Crystal	Case	Functional	Remark	E − 0.5 E(perovskite CaTiO$_3$) − 0.5 E(perovskite CaHfO$_3$) [meV per formula unit]
CaTiO$_3$/CaHfO$_3$ superlattice (perovskite structure, (111) orientation)	alternating layers 2 and 2 cation planes thick, mechanically free	r2SCAN+rVV10	not checked against measurements	67.4